At the r²SCAN on r²SCAN+rVV10 geometries level, 2H-WS2 (space group P63/mmc) doped with 2.3×10²¹ cm⁻³ vanadium occupying 12.5% of the tungsten sites (layered bulk, periodic dopants (q = 0), undoped r2SCAN+rVV10 cell, w/o SOC) (remark: not checked against measurements) shows a mean energy of the minority-spin V d level in the conduction band (above the valence band edge) of 1.85 eV, a bottom of the minority-spin V d level in the conduction band (above the valence band edge) of 1.09 eV, a top of the minority-spin V d level in the conduction band (above the valence band edge) of 2.68 eV, a filling of the minority-spin V d level in the conduction band of 0.0 % and a share on V of the minority-spin V d level in the conduction band of 43 %.